PBE predicts that NiPtFeMn (Pmmm, orthorhombic) (uniaxial [100] strain of +3%) has an electronic DOS in a window of about ±0.2 eV centered on the Fermi energy of 1.136 states/eV per atom, a spin polarization near the Fermi level of -31.25 %, a highest spin moment of any atom of 3.291 μB, an energy difference ΔE with respect to the unstrained lattice of 5.239 meV/atom and a σ (uniaxial, tension positive) of 4.433 GPa.

PET-OMat-S+D3(BJ) (machine-learned potential) gives Sn3TiS7Se (P3m1, trigonal) (uniaxial [1-100] strain of -1.6%) an atomic volume of 22 Å³ per atom.

PBE+U gives Mg2MnAs2O8 (P21/c) a highest spin moment of any atom of 4.640 μB.

PET-OMat-S (machine-learned potential) predicts that In6PAs4Sb (P3m1, trigonal) has an E_form of -0.2 eV/atom.

PBEsol predicts that sodium pertechnetate (I4_1/a, tetragonal) (under 3 GPa pressure) has an effective mass of electrons of 2.51 m_e.

PET-OMat-S (machine-learned potential) gives a sheet of InSbSeTe2 (in the BiSbSeTe2 lattice) a lowest ω_opt(Γ) (< 0 if imaginary) of 15.48 cm-1.

PBEsol gives Cu4CdMgSi2Se8 (Pm, monoclinic) ((001)-plane biaxial strain: +2%) a calculated min. direct gap of 0.488 eV.

r2SCAN+rVV10 gives Co5Rh2Ru2Ta3 (Pmm2, orthorhombic) ((001)-plane biaxial strain: +3%) an electronic DOS in a window of about ±0.4 eV centered on the Fermi energy of 0.920 states/eV per atom.